## α-cristobalite SiO2(101) with 4.9 single silanols per nm², reaction O-Mn(iPr-amd)* + H2S → O-Mn(SH)* + HiPr-amd (co-reactant's ligand exchange; following O-H* + Mn(iPr-amd)2 → O-Mn(iPr-amd)* + HiPr-amd; the grafted Mn is bonded to one O and one OH of the surface; iPr-amd = N,N'-diisopropylacetamidinato), 1.63 nm² cell
r2SCAN+rVV10 results
transition-state interatomic distance of the H–N bond made in the reaction: 1.66 Å
transition-state interatomic distance of the Mn–S bond made in the reaction: 2.62 Å
TS bond length of the S–H bond that is cleaved: 1.45 Å
TS bond length of the shorter of the two Mn–N bonds that are cleaved: 2.09 Å
TS bond length of the longer of the two Mn–N bonds that are cleaved: 2.38 Å
lower bound on the imaginary vibrational wavenumber of the transition state: 137 cm-1